DFT results

Compound, Space group, Method, Result
AlCuCa, "P-62m, No. 189", DFT (r2SCAN), Bader partial charge averaged over Ca sites 1.31 e; Bader partial charge averaged over Cu sites -1.47 e; Bader partial charge averaged over Al sites 0.17 e
In2MoTi5, "I4/mmm, No. 139", DFT (r2SCAN), Bader partial charge averaged over Ti sites 0.80 e; Bader partial charge averaged over Mo sites -1.95 e; Bader partial charge averaged over In sites -1.01 e
Re2P5, "P-1, No. 2", DFT (r2SCAN), Bader partial charge averaged over Re sites 0.57 e; Bader partial charge averaged over P sites -0.23 e
Fe2Ca3Ge7, "Cmmm, No. 65", DFT (r2SCAN), Bader partial charge averaged over Ca sites 1.37 e; Bader partial charge averaged over Fe sites -0.09 e; Bader partial charge averaged over Ge sites -0.56 e